DFT results

Calculations on an alpha-cerium dicarbide(110) slab (10.5 Å thin film) with DFT (PBEsol) (remark: doubtful: the average over energy may be far from the value at the Fermi level itself, and can even change the other way) yield a mean density of states in a window of roughly ±0.2 eV centred on E$_{F}$ of 1.764 states/eV per atom.
With DFT (PBEsol), we obtain for an YbAg$_{2}$Si$_{2}$(100) slab (I4/mmm) (6.2 Å thin film) a mean density of states in a window of roughly ±0.2 eV centred on E$_{F}$ of 1.904 states/eV per atom.
With r2SCAN meta-GGA, we obtain for a BaZn$_{2}$Al(11$\bar{2}$0) slab (R$\bar{3}$m) (8.8 Å thin film) a mean density of states in a window of roughly ±0.2 eV centred on E$_{F}$ of 0.649 states/eV per atom.
Calculations on a Mg$_{3}$HfNi$_{4}$(110) slab (P4/mmm) (6.5 Å thin film) with HSE06 hybrid DFT (remark: doubtful) yield a mean density of states in a window of roughly ±0.2 eV centred on E$_{F}$ of 0.304 states/eV per atom.